Calculated properties

Calculations on a short-circuited W(110)/Hf0.5Zr0.5O2(001)/W(110) capacitor with a polar Pca2_1 film (8 cation planes thick, ordered alloy, bcc W strained to fit the film, abrupt single-domain model, polarization counted from cubic fluorite, with 1/2 N added for each outermost cation at its top interface, polarized away from the top interface) with RPBE on r2SCAN+rVV10 geometries (remark: not checked against measurements; includes any change in the interface's reconstruction) yield an uncorrected E_form relative to the stoichiometric interface, with the nitrogen chemical potential set by N2 at 0 K of -1.50 eV per N added. Calculations on a wurtzite Al0.67Sc0.33N(0001) film sandwiched between two Pt(111) electrodes under short-circuit boundary conditions (8 cation planes thick, ordered alloy with zigzag chains of the rarer cation, fcc Pt strained to fit the film, single domain, with 1 N added for each outermost cation at its top interface, polarized away from the top interface) with PBEsol with a finer k-mesh on r2SCAN+rVV10 geometries (remark: not checked against measurements; an interface reacted; includes any change in the interface's reconstruction) yield an uncorrected E_form relative to the stoichiometric interface, with the nitrogen chemical potential set by N2 at 0 K of 1.31 eV per N added. Calculations on a short-circuited Ru(0001)/Hf0.5Zr0.5O2(111)/Ru(0001) capacitor with a polar Pca2_1 film (6 cation planes thick, ordered alloy, hcp Ru strained to fit the film, abrupt single-domain model, polarization counted from cubic fluorite, with 1/2 N added for each outermost cation at its top interface, polarized toward the top interface) with r2SCAN+rVV10 (remark: not checked against measurements; includes any change in the interface's reconstruction) yield an uncorrected E_form relative to the stoichiometric interface, with the nitrogen chemical potential set by N2 at 0 K of -1.15 eV per N added. Calculations on a short-circuited Mo(110)/Hf0.5Zr0.5O2(001)/Mo(110) capacitor with a polar Pca2_1 film (8 cation planes thick, ordered alloy, bcc Mo strained to fit the film, abrupt single-domain model, polarization counted from cubic fluorite, with 1/2 N added for each outermost cation at its top interface, polarized away from the top interface) with LDA on r2SCAN+rVV10 geometries (remark: not checked against measurements; includes any change in the interface's reconstruction) yield an uncorrected E_form relative to the stoichiometric interface, with the nitrogen chemical potential set by N2 at 0 K of -2.24 eV per N added.